the tetragonal AgAlSe2 (101)/tetragonal CuInSe2 (101) heterojunction was studied in HSE (remark: not checked against measurements), where its valence band offset ΔEv (positive if lower in CuInSe2) equals -0.76 eV and its conduction band offset ΔEc (positive if lower in CuInSe2) equals 0.82 eV.

Within r2SCAN+rVV10 with HSE06 band edges, the cubic CoAl2O4 (110)/tetragonal InGaP2 (112) [zincblende (110)] heterojunction is found to have a valence band offset ΔEv (positive if lower in InGaP2) of -1.71 eV and a conduction band offset ΔEc (positive if lower in InGaP2) of 1.60 eV.

Within r2SCAN+rVV10 with HSE06 band edges, the rhombohedral LiNbO3 (11-20)/monoclinic ZrSe3 (001) heterojunction is found to have a valence band offset ΔEv (positive if lower in ZrSe3) of -2.12 eV and a conduction band offset ΔEc (positive if lower in ZrSe3) of 1.96 eV.

P-31m BaSb2O6(10-12) on Cmce Ta3I7(001) was studied in r2SCAN+rVV10 with HSE06 band edges, where its valence band offset ΔEv (positive if lower in Ta3I7) equals -2.90 eV and its conduction band offset ΔEc (positive if lower in Ta3I7) equals 0.72 eV.

the tetragonal ZnGeAs2 (110)/tetragonal CdSnP2 (110) heterojunction was studied in HSE (remark: not checked against measurements), where its valence band offset ΔEv (positive if lower in CdSnP2) equals 0.41 eV and its conduction band offset ΔEc (positive if lower in CdSnP2) equals 0.25 eV.

Within r2SCAN+rVV10, F-43m InP(110) on P-4m2 InGaP2(112) [zincblende (110)], fit 2 (remark: not checked against measurements) is found to have a valence band offset ΔEv (positive if lower in InGaP2) of 0.02 eV and a conduction band offset ΔEc (positive if lower in InGaP2) of -0.31 eV.

the pyrochlore Ca2Ta2O7 (100)/M'-GdTaO4 (001) heterojunction was studied in r2SCAN+rVV10 with HSE06 band edges (remark: 4f levels left out), where its valence band offset ΔEv (positive if lower in GdTaO4) equals 0.65 eV and its conduction band offset ΔEc (positive if lower in GdTaO4) equals -1.24 eV.

the zinc-blende ZnTe (100)/tetragonal CdSnAs2 (100) heterojunction, fit 3 was studied in r2SCAN+rVV10 with dielectric-dependent hybrid r2SCAN band edges (remark: not checked against measurements), where its valence band offset ΔEv (positive if lower in CdSnAs2) equals -0.60 eV and its conduction band offset ΔEc (positive if lower in CdSnAs2) equals 1.52 eV.

the tetragonal AgIn5Se8 (001)/tetragonal Pb2ZrTiO6 (110) [perovskite (100)] heterojunction was studied in r2SCAN+rVV10 with HSE06 band edges, where its valence band offset ΔEv (positive if lower in Pb2ZrTiO6) equals -0.34 eV.

Within r2SCAN+rVV10 with HSE06 band edges, the orthorhombic CaTiO3 (010)/hexagonal ZnO (11-20) heterojunction is found to have a valence band offset ΔEv (positive if lower in ZnO) of -0.39 eV and a conduction band offset ΔEc (positive if lower in ZnO) of 1.02 eV.

the chalcopyrite AgAlTe2 (110)/tetragonal CdSnAs2 (110) heterojunction was studied in r2SCAN+rVV10 with HSE06 band edges (remark: not checked against measurements), where its valence band offset ΔEv (positive if lower in CdSnAs2) equals -0.31 eV and its conduction band offset ΔEc (positive if lower in CdSnAs2) equals 1.46 eV.

Within r2SCAN+rVV10 with HSE06 band edges, Pnma YF3(101) on P-421m BaTe3(100) is found to have a valence band offset ΔEv (positive if lower in BaTe3) of -6.45 eV and a conduction band offset ΔEc (positive if lower in BaTe3) of 2.48 eV.